First-principles data

Task: estimate the r²SCAN result for LaScSi3 (#63).
Answer: unscreened plasma energy of free electrons 3.22 eV, least unscreened plasma energy over polarisations 2.53 eV, lowest plasmon 14.80 eV, plasmonic quality −ε1/ε2 at 633 nm 0.17, sunlight absorbed by an opaque piece 43 % and daylight through a 10 nm film 29 %

Q: What does r²SCAN+rVV10 give for La6ScSe8 (#225)?
A: The unscreened plasma energy of free electrons is 3.22 eV, the lowest plasmon is 1.63 eV, the width of clear window above plasmon is 0.00 eV, the sunlight absorbed by an opaque piece is 59 %, the daylight through a 10 nm film is 75 % and the mean interband ε2 from 800 to 2500 nm is 5.0.

Task: estimate the r²SCAN result for CaLa3N4 (#221).
Answer: unscreened plasma energy of free electrons 3.36 eV, lowest plasmon 11.73 eV, sunlight absorbed by an opaque piece 71 %, daylight through a 10 nm film 70 % and mean interband ε2 from 800 to 2500 nm 1.8

Task: estimate the r²SCAN result for Hf6NbBi2 (#189).
Answer: unscreened plasma energy of free electrons 2.10 eV, least unscreened plasma energy over polarisations 1.96 eV, lowest plasmon 17.60 eV, sunlight absorbed by an opaque piece 44 %, daylight through a 10 nm film 21 % and width of hyperbolic range 0.00 eV

Q: What does r²SCAN give for ThPa2Fe (#63)?
A: The unscreened plasma energy of free electrons is 4.73 eV, the least unscreened plasma energy over polarisations is 3.70 eV, the lowest plasmon is 13.89 eV, the plasmonic quality −ε1/ε2 at 633 nm is 0.25, the sunlight absorbed by an opaque piece is 29 % and the daylight through a 10 nm film is 12 %.

Q: What does r²SCAN give for Ca2PdPt4Ga3 (#115)?
A: The unscreened plasma energy of free electrons is 3.68 eV, the least unscreened plasma energy over polarisations is 3.48 eV, the lowest plasmon is 12.52 eV, the plasmonic quality −ε1/ε2 at 633 nm is 0.33, the sunlight absorbed by an opaque piece is 39 % and the daylight through a 10 nm film is 29 %.

Task: estimate the r²SCAN result for NaRe2O2F6 (#12).
Answer: unscreened plasma energy of free electrons 4.19 eV, least unscreened plasma energy over polarisations 0.03 eV, lowest plasmon 3.47 eV, interband onset 3.75 eV, width of clear window above plasmon 0.28 eV and plasmonic quality −ε1/ε2 at 633 nm 7.9

Task: estimate the r²SCAN result for Au5Ga2Sn2 (#12).
Answer: unscreened plasma energy of free electrons 5.50 eV, least unscreened plasma energy over polarisations 4.75 eV, lowest plasmon 11.55 eV, plasmonic quality −ε1/ε2 at 633 nm 0.89, sunlight absorbed by an opaque piece 26 % and daylight through a 10 nm film 22 %